Simulation summary

Calculations on KBa2O6Br in No. 148 with WC yield a volume per atom of 15.0 Å³ per atom.
With GW (G0W0 from r2SCAN), we obtain for ordered W0.25Mo0.75Se2 in No. 187 (under biaxial strain of -2% in the (0001) plane) a computed band gap E_g of 1.39 eV.